Relaxed structures from a DFT study of these cases:
- an O vacancy with added 2 H near the interface of amorphous Al2O3 on ZnO(11-20)
- an O vacancy near the interface of amorphous Al2O3 on ZnO(11-20)

They can include metastable forms and reference structures, such as a clean host or a free molecule. Learned potentials proposed many of the starting structures, and made any amorphous part.

A periodic cell (Al50H2O138Zn64, charge +1, net moment 1 μB), relaxed in r2SCAN:
254
Lattice="11.2082 0 0 0 10.4233 0 0 0 24.4161" pbc="T T T"
Zn 7.518 2.714 0.263
O 3.91 7.178 0.522
O 9.669 1.76 0.581
O 7.541 4.645 0.645
Zn 3.802 5.182 0.631
O 7.555 10.084 0.593
Zn 9.548 10.225 0.599
Zn 1.861 2.639 0.814
O 1.851 4.626 0.757
Zn 1.963 7.925 0.786
Zn 7.632 7.971 0.845
O 1.971 9.833 0.774
O 3.773 2.096 0.86
O 9.461 7.298 0.858
Zn 3.713 0.09 0.962
Zn 9.291 5.274 0.968
O 6.722 2.11 2.164
Zn 6.632 5.218 2.222
Zn 6.719 0.155 2.307
Zn 10.338 2.533 2.258
O 4.725 4.664 2.278
O 6.666 7.212 2.347
Zn 4.813 7.819 2.26
O 4.872 9.81 2.331
O 10.373 9.785 2.339
Zn 1.024 10.407 2.346
O 1.026 1.971 2.389
Zn 4.879 2.702 2.406
O 10.401 4.529 2.369
O 1.111 7.192 2.438
Zn 1.026 5.242 2.476
Zn 10.471 7.833 2.454
Zn 7.611 2.637 3.839
O 3.9 1.971 3.939
O 9.465 1.969 3.923
O 7.578 4.607 3.887
Zn 3.867 5.236 3.95
O 3.895 7.211 3.899
Zn 7.614 7.816 3.947
O 7.608 9.799 3.881
Zn 2.022 2.575 3.981
O 2.02 4.554 4
Zn 9.451 5.177 3.994
O 9.476 7.157 4.013
Zn 2.035 7.842 4.034
O 2.023 9.811 3.971
Zn 3.897 10.412 3.955
Zn 9.473 10.417 3.961
O 6.706 1.968 5.489
Zn 10.428 2.567 5.529
O 4.813 4.568 5.548
Zn 6.682 5.188 5.52
Zn 4.823 7.797 5.536
Zn 6.701 10.414 5.513
O 1.088 1.95 5.6
Zn 4.837 2.59 5.554
O 10.43 4.546 5.58
Zn 1.088 5.174 5.619
O 1.092 7.153 5.631
O 6.684 7.164 5.559
Zn 10.434 7.782 5.606
O 4.84 9.77 5.552
O 10.427 9.758 5.566
Zn 1.083 10.398 5.586
Zn 7.658 2.563 7.098
O 7.639 4.54 7.131
Zn 7.644 7.787 7.123
O 7.649 9.757 7.125
Zn 3.892 10.383 7.15
O 3.907 1.936 7.166
O 9.521 1.923 7.176
Zn 2.04 2.56 7.203
O 2.037 4.538 7.23
Zn 3.899 5.172 7.173
Zn 9.503 5.157 7.191
O 3.904 7.149 7.172
Zn 2.038 7.773 7.23
O 2.028 9.748 7.2
Zn 9.518 10.369 7.195
O 9.505 7.14 7.255
Zn 4.87 2.562 8.746
Zn 6.702 5.144 8.729
Zn 6.708 10.401 8.714
O 6.743 1.946 8.755
Zn 10.483 2.544 8.752
O 4.836 4.538 8.809
O 10.466 4.527 8.811
O 6.735 7.126 8.786
Zn 10.493 7.742 8.806
Zn 4.864 7.769 8.758
O 4.861 9.739 8.754
O 10.448 9.71 8.84
Zn 1.105 10.38 8.806
O 1.139 1.935 8.867
Zn 1.134 5.136 8.854
O 1.126 7.122 8.901
Zn 7.823 7.827 10.169
Zn 7.682 2.547 10.344
O 7.699 9.731 10.302
Zn 3.912 10.371 10.334
O 3.981 1.928 10.385
O 9.569 1.946 10.427
O 7.641 4.541 10.353
Zn 9.549 4.992 10.437
Zn 3.908 5.127 10.417
O 3.978 7.104 10.404
Zn 2.155 7.765 10.425
O 2.049 9.722 10.403
Zn 9.549 10.403 10.439
Zn 2.121 2.56 10.451
O 2.026 4.549 10.519
O 9.558 7.053 10.634
Zn 10.766 7.943 11.867
O 4.9 9.675 11.916
O 6.759 1.776 11.991
Zn 10.655 2.392 11.985
Zn 4.869 2.488 12.038
Zn 6.772 5.101 12.02
H 6.453 6.901 11.979
Zn 4.931 7.681 12.016
Zn 6.774 10.178 11.992
O 10.466 4.38 12.11
O 4.874 4.506 12.112
O 10.54 9.822 12.102
Zn 1.284 10.35 12.12
O 1.333 1.875 12.163
Zn 1.119 5.108 12.204
H 8.993 6.545 12.185
O 1.277 7.169 12.257
O 7.94 4.034 13.14
O 8.758 6.346 13.123
O 8.043 9.255 13.127
O 2.646 9.454 13.246
O 9.29 1.518 13.421
O 3.742 1.625 13.393
Al 7.697 2.355 13.388
O 3.788 6.817 13.421
O 2.416 4.251 13.469
Al 4.165 10.327 13.502
Al 4.002 5.054 13.607
Al 2.319 7.794 13.612
Al 9.583 4.719 13.682
Al 2.189 2.429 13.802
Al 9.618 10.033 13.78
Al 8.271 7.797 14.036
O 0.539 2.894 14.372
O 0.054 5.579 14.354
O 9.968 8.235 14.369
O 5.533 9.945 14.459
O 11.1 0.251 14.602
O 6.744 1.954 14.805
Al 10.383 1.931 14.857
O 4.926 4.285 14.9
O 9.476 3.673 15.138
O 1.342 8.125 15.115
Al 11.084 7.129 15.155
Al 1.264 4.397 15.254
Al 6.795 0.221 15.38
O 7.594 7.236 15.528
O 8.566 10.316 15.48
O 2.433 0.401 15.72
O 2.722 5.591 15.75
Al 1.008 9.877 15.715
O 2.511 3.014 15.751
Al 6.112 3.187 15.922
Al 3.751 4.187 16.29
O 6.876 4.795 16.411
O 4.962 7.717 16.35
O 10.153 1.779 16.622
Al 6.194 6.436 16.58
O 10.299 6.687 16.666
Al 10.05 3.536 16.808
Al 3.151 1.529 16.872
O 4.627 2.723 16.949
O 0.383 4.41 16.866
Al 8.707 7.342 16.924
Al 3.421 6.794 17.005
Al 9.449 0.122 17.074
O 6.346 10.392 17.062
O 11.111 9.705 17.181
O 7.218 2.549 17.311
O 4.606 5.445 17.485
Al 5.012 9.148 17.633
O 1.738 6.864 17.77
O 8.812 8.832 17.834
O 3.932 0.102 17.872
Al 7.459 4.176 17.941
Al 0.237 5.918 18.02
O 7.313 6.82 18.001
O 9.194 4.371 18.139
Al 6.982 1.125 18.29
O 2.131 1.629 18.429
O 3.89 7.927 18.449
O 8.667 0.723 18.629
O 2.795 4.187 18.831
Al 11.064 9.021 18.851
Al 4.521 4.5 19.043
Al 7.58 8.298 19.028
Al 1.332 3.072 19.126
O 10.653 7.28 19.141
Al 2.803 0.171 19.211
O 6.272 4.121 19.242
Al 2.371 7.702 19.2
O 6.106 9.221 19.207
O 1.604 9.273 19.307
O 10.868 2.399 19.392
O 0.389 4.751 19.411
Al 9.967 3.956 19.781
O 6.263 1.483 19.969
Al 9.678 1.261 20.093
O 10.374 9.945 20.198
O 8.617 2.787 20.274
O 2.173 6.66 20.512
Al 5.656 10.31 20.548
Al 6.956 3.12 20.601
O 8.147 7.787 20.579
Al 2.344 4.835 20.7
Al 9.778 6.965 20.691
O 3.861 10.337 20.689
O 4.202 4.761 20.776
O 1.807 3.065 20.873
O 9.451 5.235 20.925
O 6.853 4.411 21.823
O 11.025 7.639 21.783
O 6.62 9.672 21.877
O 1.35 0.199 22.043
O 10.11 1.184 21.963
Al 10.858 9.94 21.969
Al 5.266 5.109 22.133
Al 1.636 2.003 22.218
O 5.436 6.869 22.162
Al 1.583 7.101 22.181
Al 7.083 7.803 22.185
O 1.821 5.278 22.38
Al 3.091 10.133 22.388
O 2.902 8.292 22.549
Al 8.63 4.952 22.559
O 3.275 1.598 22.748
O 8.466 6.799 22.813
O 8.742 3.278 23.07
Al 10.095 2.28 23.365
Al 4.55 7.945 23.432
O 10.149 9.231 23.448
O 0.644 2.825 23.48
O 4.593 4.189 23.505
O 6.105 1.595 23.612
O 10.273 5.308 23.605
Al 10.215 7.371 23.582
O 4.492 9.828 23.586
Al 6.337 10.186 23.639
Al 4.537 2.414 23.69
Al 0.816 5.046 23.776
O 6.363 8.264 23.847
O 0.85 6.977 23.931

A periodic cell (Al50H2O138Zn64), relaxed in r2SCAN:
254
Lattice="11.2082 0 0 0 10.4233 0 0 0 24.4161" pbc="T T T"
Zn 7.495 2.694 0.272
O 3.918 7.157 0.529
O 9.692 1.727 0.628
Zn 3.815 5.161 0.635
O 7.558 10.063 0.575
Zn 9.55 10.202 0.611
O 7.533 4.621 0.673
Zn 1.862 2.618 0.818
O 1.868 4.612 0.768
Zn 1.977 7.913 0.781
Zn 7.647 7.936 0.821
O 1.975 9.818 0.787
Zn 3.722 0.065 0.945
O 3.772 2.069 0.855
O 9.472 7.266 0.877
Zn 9.291 5.238 0.972
O 6.725 2.089 2.166
Zn 6.632 5.215 2.237
Zn 6.729 0.132 2.288
Zn 10.357 2.526 2.281
O 4.731 4.647 2.287
O 6.678 7.206 2.336
Zn 4.827 7.811 2.251
O 4.879 9.8 2.325
O 10.387 9.768 2.349
O 1.044 1.962 2.409
Zn 4.883 2.686 2.396
O 10.416 4.518 2.378
O 1.134 7.181 2.441
Zn 10.497 7.818 2.446
Zn 1.032 10.401 2.352
Zn 1.039 5.232 2.481
Zn 7.619 2.626 3.837
O 3.915 1.966 3.939
O 9.474 1.963 3.937
O 7.593 4.594 3.881
O 3.917 7.205 3.887
Zn 7.637 7.814 3.928
O 7.62 9.797 3.871
Zn 2.042 2.574 3.991
O 2.036 4.55 4.003
Zn 3.88 5.234 3.959
Zn 9.462 5.172 3.998
O 9.493 7.148 3.992
Zn 2.064 7.84 4.028
O 2.041 9.808 3.967
Zn 3.913 10.409 3.953
Zn 9.484 10.413 3.96
O 6.717 1.956 5.479
Zn 10.446 2.567 5.539
O 4.828 4.562 5.545
Zn 6.694 5.187 5.512
O 6.705 7.159 5.519
Zn 4.851 7.793 5.533
O 4.857 9.768 5.54
Zn 6.715 10.405 5.514
O 1.105 1.948 5.601
Zn 4.853 2.588 5.558
O 10.454 4.54 5.567
Zn 1.105 5.179 5.625
O 1.117 7.155 5.609
Zn 10.463 7.781 5.578
O 10.447 9.76 5.553
Zn 1.103 10.397 5.585
Zn 7.661 2.535 7.107
O 7.661 4.507 7.084
O 3.927 7.15 7.131
Zn 7.663 7.773 7.11
O 7.667 9.747 7.108
O 3.927 1.922 7.153
O 9.532 1.917 7.166
Zn 2.069 2.566 7.206
O 2.059 4.538 7.216
Zn 9.519 5.144 7.192
Zn 3.922 5.183 7.192
O 9.519 7.12 7.167
Zn 2.071 7.763 7.229
O 2.055 9.744 7.175
Zn 3.924 10.366 7.163
Zn 9.525 10.367 7.185
O 6.762 1.852 8.732
Zn 6.708 5.143 8.68
O 6.729 7.111 8.686
O 1.15 1.929 8.836
Zn 4.905 2.532 8.75
Zn 10.487 2.518 8.765
O 4.858 4.5 8.785
O 10.491 4.488 8.778
Zn 1.144 5.152 8.849
O 1.108 7.125 8.827
Zn 4.854 7.734 8.817
Zn 10.472 7.751 8.753
O 4.87 9.724 8.753
O 10.469 9.727 8.796
Zn 6.74 10.296 8.755
Zn 1.122 10.376 8.778
O 7.706 4.429 10.205
Zn 7.734 2.482 10.305
O 3.871 7.076 10.298
Zn 7.649 7.604 10.346
O 7.731 9.588 10.326
O 9.609 1.818 10.417
O 3.973 1.941 10.356
Zn 2.131 2.556 10.429
Zn 9.542 5.077 10.386
Zn 3.932 5.185 10.41
O 9.567 7.064 10.355
Zn 2.123 7.764 10.403
O 2.029 9.736 10.376
Zn 3.92 10.33 10.36
O 2.03 4.529 10.486
Zn 9.574 10.254 10.459
H 6.734 6.815 11.476
Zn 6.832 5.181 11.83
Zn 10.664 2.438 11.924
O 4.941 10.035 11.945
Zn 6.81 10.183 11.938
O 6.816 1.834 11.967
Zn 4.906 2.49 11.988
O 10.483 4.399 12.03
Zn 10.429 7.602 12.005
O 1.315 1.831 12.126
O 4.932 4.542 12.063
Zn 1.183 10.283 12.068
Zn 1.142 5.141 12.165
O 1.194 7.199 12.198
O 10.468 9.615 12.172
O 7.928 4.146 13.054
O 9.062 6.551 13.141
O 2.626 9.506 13.202
Al 4.107 0.019 13.435
O 9.274 1.539 13.435
O 3.745 1.732 13.425
Al 7.713 2.451 13.366
O 2.466 4.286 13.389
O 7.927 9.432 13.398
Al 4.054 5.074 13.549
Al 2.265 7.833 13.506
Al 9.566 4.87 13.556
O 3.74 6.858 13.59
H 6.484 7.146 13.624
Al 2.179 2.505 13.714
Al 9.623 10.054 13.783
Al 8.088 7.734 13.996
O 0.552 2.98 14.281
O 0.128 5.611 14.288
Zn 5.224 7.943 14.285
O 11.067 0.334 14.617
O 5.354 9.871 14.581
O 9.846 8.367 14.682
O 6.785 1.902 14.789
Al 10.402 2.059 14.784
O 4.917 4.233 14.847
O 9.448 3.768 15
O 1.292 8.178 15.02
Al 11.092 7.116 15.109
Al 1.263 4.44 15.25
Al 6.807 0.165 15.371
O 2.709 5.553 15.743
O 7.68 7.543 15.738
Al 0.969 9.881 15.68
O 2.406 0.352 15.782
O 2.45 3.013 15.764
O 8.58 10.256 15.78
Al 6.136 3.194 15.909
Al 3.757 4.143 16.233
O 6.884 4.851 16.285
O 5.023 7.63 16.302
Al 9.162 8.282 16.445
O 10.202 2.006 16.561
Al 6.444 6.529 16.575
Al 9.909 3.751 16.7
O 10.357 6.91 16.672
O 0.271 4.533 16.774
Al 3.126 1.522 16.878
O 4.622 2.657 16.875
Al 3.392 6.678 17.024
O 6.301 0.003 17.064
Al 9.556 0.501 17.128
O 10.949 9.728 17.138
O 7.224 2.691 17.322
O 4.504 5.325 17.507
Al 4.995 9.158 17.677
O 1.712 6.79 17.75
O 3.919 0.103 17.916
Al 7.356 4.49 17.974
Al 0.153 5.952 17.987
O 8.873 8.699 18.118
Al 6.982 1.214 18.233
O 9.131 4.415 18.153
O 7.08 6.474 18.224
O 3.804 7.927 18.342
O 2.086 1.611 18.436
O 8.676 0.804 18.616
Al 10.802 8.969 18.845
O 2.739 4.135 18.926
Al 7.542 7.985 19.025
Al 4.462 4.46 19.07
Al 2.266 7.698 19.142
Al 2.723 0.126 19.196
Al 1.28 3.038 19.168
O 10.704 7.218 19.222
O 6.106 9.052 19.176
O 1.474 9.263 19.229
O 6.192 4.045 19.261
O 0.33 4.7 19.346
O 10.834 2.339 19.431
Al 9.926 3.917 19.748
O 6.263 1.407 19.931
Al 9.642 1.247 20.168
O 8.596 2.754 20.339
O 10.29 9.925 20.26
O 2.165 6.662 20.494
Al 5.661 10.21 20.473
Al 6.921 3.069 20.577
O 8.126 7.655 20.629
Al 2.322 4.815 20.701
Al 9.785 6.89 20.715
O 3.844 10.259 20.657
O 4.172 4.741 20.811
O 1.731 3.05 20.923
O 9.46 5.168 20.962
O 6.842 4.349 21.831
O 11.004 7.59 21.822
O 6.6 9.618 21.851
O 1.347 0.15 22.045
O 10.121 1.168 22.027
Al 10.843 9.913 21.996
Al 5.261 5.065 22.139
Al 1.617 1.957 22.238
O 5.434 6.821 22.188
Al 1.58 7.084 22.166
Al 7.083 7.74 22.192
O 1.814 5.273 22.381
Al 3.1 10.095 22.359
Al 8.616 4.9 22.569
O 2.902 8.26 22.562
O 3.275 1.56 22.729
O 8.446 6.735 22.879
O 8.741 3.248 23.139
Al 10.108 2.264 23.42
Al 4.551 7.915 23.43
O 0.663 2.771 23.531
O 4.593 4.153 23.521
O 10.144 9.195 23.474
O 6.099 1.563 23.611
O 10.29 5.27 23.631
Al 10.216 7.331 23.598
O 4.491 9.799 23.58
Al 6.337 10.154 23.61
Al 4.529 2.378 23.679
Al 0.833 5.054 23.795
O 6.362 8.242 23.846
O 0.859 6.96 23.949

A periodic cell (Al50H2O138Zn64, charge +4), relaxed in r2SCAN:
254
Lattice="11.2082 0 0 0 10.4233 0 0 0 24.4161" pbc="T T T"
Zn 7.553 2.686 0.237
O 9.673 1.768 0.545
O 3.916 7.155 0.513
O 7.557 4.606 0.643
Zn 3.824 5.152 0.594
O 7.559 10.054 0.611
Zn 9.552 10.231 0.593
O 3.784 2.095 0.824
Zn 1.858 2.613 0.753
O 1.854 4.614 0.757
Zn 1.986 7.924 0.798
O 1.997 9.826 0.782
Zn 3.741 0.088 0.948
O 9.453 7.298 0.863
Zn 7.622 7.959 0.857
Zn 9.289 5.27 0.984
O 6.718 2.091 2.173
Zn 10.341 2.531 2.232
Zn 6.635 5.191 2.207
Zn 6.713 0.141 2.313
O 4.725 4.649 2.265
O 6.656 7.186 2.35
Zn 4.805 7.8 2.251
O 4.869 9.793 2.347
O 10.38 9.787 2.339
Zn 1.032 10.41 2.331
O 1.033 1.974 2.359
Zn 4.874 2.683 2.386
O 10.405 4.526 2.384
O 1.108 7.18 2.437
Zn 10.473 7.833 2.448
Zn 1.036 5.226 2.476
Zn 7.608 2.632 3.825
O 3.899 1.966 3.945
O 9.467 1.971 3.912
Zn 2.021 2.57 3.949
O 7.577 4.601 3.9
Zn 3.875 5.226 3.935
O 3.889 7.204 3.909
Zn 7.607 7.809 3.927
O 7.605 9.794 3.907
Zn 9.47 10.42 3.944
O 2.027 4.548 4.008
Zn 9.449 5.176 3.992
O 9.471 7.158 4.015
Zn 2.031 7.842 4.016
O 2.02 9.81 3.978
Zn 3.897 10.405 3.959
Zn 6.688 0.001 5.513
O 6.701 1.975 5.499
Zn 4.828 2.596 5.548
Zn 10.427 2.582 5.5
Zn 6.677 5.188 5.516
O 6.665 7.166 5.547
Zn 4.809 7.805 5.53
O 1.084 1.96 5.592
O 4.808 4.575 5.568
O 10.426 4.559 5.601
Zn 1.087 5.181 5.599
O 1.08 7.161 5.63
Zn 10.427 7.794 5.588
O 4.828 9.78 5.593
O 10.417 9.769 5.576
Zn 1.075 10.409 5.569
Zn 7.654 2.596 7.077
Zn 7.628 7.805 7.069
O 9.515 1.949 7.169
O 3.909 1.959 7.196
Zn 2.041 2.578 7.171
O 2.042 4.552 7.222
O 7.634 4.57 7.16
Zn 3.903 5.194 7.182
Zn 9.501 5.18 7.196
O 3.898 7.175 7.2
Zn 2.037 7.798 7.195
O 2.018 9.769 7.207
O 7.627 9.775 7.17
Zn 3.883 10.406 7.179
Zn 9.498 10.399 7.172
O 9.483 7.165 7.258
Zn 6.655 0.037 8.706
O 6.728 1.988 8.749
Zn 10.482 2.604 8.712
Zn 4.858 2.62 8.76
O 4.843 4.594 8.846
Zn 1.137 5.146 8.825
Zn 6.712 5.176 8.756
O 6.698 7.163 8.759
Zn 4.837 7.819 8.769
Zn 10.501 7.761 8.779
O 10.428 9.725 8.836
O 4.822 9.788 8.847
Zn 1.088 10.411 8.785
O 1.128 1.963 8.861
O 10.455 4.578 8.851
O 1.116 7.133 8.877
Zn 7.862 7.964 9.966
Zn 7.681 2.608 10.301
Zn 3.88 0.033 10.428
Zn 9.529 0.015 10.398
O 4.006 1.999 10.438
O 9.549 1.966 10.377
Zn 2.138 2.582 10.412
O 7.631 4.587 10.412
Zn 2.106 7.795 10.38
O 2.022 9.752 10.405
O 7.654 9.807 10.367
O 2.104 4.566 10.46
Zn 9.534 5.052 10.491
Zn 3.984 5.172 10.488
O 3.979 7.168 10.467
O 9.482 7.097 10.6
Zn 10.664 2.362 11.885
H 8.128 6.887 11.878
O 6.799 1.949 12.008
Zn 10.596 7.862 11.963
Zn 6.696 10.348 11.959
O 1.321 1.864 12.133
Zn 4.855 2.525 12.123
O 10.547 4.364 12.078
Zn 1.169 5.104 12.081
Zn 4.521 7.999 12.094
O 10.399 9.796 12.097
O 4.839 9.877 12.125
Zn 1.167 10.328 12.086
O 4.908 4.586 12.226
Zn 6.829 4.944 12.164
O 1.181 7.136 12.186
O 7.372 6.922 12.509
O 2.546 9.368 13.167
O 8.203 4.116 13.267
O 9.348 1.527 13.42
O 3.676 1.683 13.446
Al 7.787 2.418 13.421
O 2.379 4.298 13.456
O 3.714 6.85 13.476
O 7.711 9.593 13.536
Al 2.17 7.722 13.564
Al 2.115 2.511 13.737
Al 3.973 5.078 13.748
Al 9.972 4.302 13.824
Al 9.584 10.07 13.779
Al 3.819 10.407 13.843
Al 7.944 7.858 13.914
O 9.745 7.98 13.975
O 0.392 2.976 14.27
O 0.021 5.517 14.377
O 11.177 0.176 14.546
O 6.756 1.833 14.727
O 5.283 9.798 14.716
Al 10.403 1.819 14.951
O 4.906 4.224 14.968
Al 10.901 7.084 15.048
O 1.169 8.055 15.017
H 5.123 8.933 15.196
Al 6.966 0.095 15.26
O 9.474 3.452 15.324
Al 1.301 4.405 15.286
O 2.633 0.18 15.52
O 7.546 7.239 15.477
O 8.789 10.373 15.536
O 2.419 2.9 15.669
O 2.771 5.506 15.738
Al 1.06 9.781 15.677
Al 6.119 3.092 15.889
O 4.971 7.695 16.255
Al 3.677 4.018 16.448
O 6.946 4.715 16.388
Al 6.194 6.327 16.58
O 10.261 6.702 16.611
O 10.447 1.659 16.722
Al 3.222 1.359 16.803
O 4.651 2.487 16.776
O 0.425 4.413 16.885
Al 8.667 7.333 16.886
Al 10.176 3.393 16.954
Al 3.484 6.723 16.983
O 6.471 10.247 16.96
Al 9.595 0.06 17.156
O 0.038 9.603 17.169
O 7.247 2.442 17.264
O 4.72 5.435 17.44
Al 5.12 9.074 17.667
O 1.833 6.843 17.762
O 8.878 8.804 17.812
O 3.978 10.398 17.814
Al 7.537 4.056 17.901
Al 0.305 5.926 18.014
O 7.285 6.862 17.959
Al 7.037 1.006 18.248
O 9.269 4.334 18.168
O 2.152 1.476 18.322
O 3.001 3.932 18.318
O 4.045 7.808 18.456
O 8.742 0.705 18.621
Al 11.204 8.952 18.863
Al 1.478 3.002 19.003
Al 4.578 4.475 18.988
Al 7.648 8.299 19.017
O 10.72 7.225 19.126
Al 2.888 0.107 19.198
O 6.315 4.06 19.186
Al 2.515 7.65 19.212
O 6.205 9.28 19.189
O 10.959 2.423 19.325
O 1.727 9.199 19.305
O 0.621 4.738 19.422
Al 10.068 3.948 19.804
O 6.344 1.458 19.936
Al 9.762 1.253 20.068
O 10.477 9.934 20.138
O 8.705 2.783 20.248
O 2.18 6.665 20.532
Al 7.031 3.088 20.571
O 4.102 4.778 20.65
O 8.192 7.763 20.556
Al 5.734 10.321 20.57
Al 9.821 6.968 20.696
O 3.939 10.312 20.664
O 1.958 3.036 20.755
Al 2.211 4.862 20.758
O 9.574 5.227 20.936
O 6.848 4.403 21.754
O 11.057 7.703 21.764
O 10.158 1.158 21.91
O 6.678 9.649 21.883
Al 10.908 9.903 21.943
O 1.404 0.182 21.981
Al 5.238 5.092 22.029
Al 1.699 1.987 22.144
O 5.442 6.851 22.116
Al 1.587 7.137 22.198
Al 7.101 7.776 22.174
O 1.763 5.288 22.4
Al 3.138 10.122 22.37
O 2.928 8.287 22.547
Al 8.676 4.942 22.551
O 3.326 1.577 22.7
O 8.51 6.791 22.779
O 8.765 3.256 23.007
Al 10.126 2.259 23.317
O 0.685 2.769 23.407
O 4.572 4.181 23.418
Al 4.573 7.92 23.423
O 10.164 9.248 23.443
O 6.137 1.579 23.604
O 10.271 5.296 23.634
Al 10.206 7.4 23.598
O 4.526 9.809 23.582
Al 6.365 10.165 23.641
Al 4.568 2.406 23.656
Al 0.804 5.099 23.825
O 6.381 8.221 23.832
O 0.84 7.004 23.939
